First-principles data

## yttrium tantalum boride (YTa₂B₆) in #191
DFT-PBE results
ρ_calc: 9.54 g/cm3
decomposition energy ΔEd (compound minus competing phases): -22 meV/atom
cohesive energy of the solid: 7.16 eV/atom
electronic DOS g(EF): 0.21 per eV per atom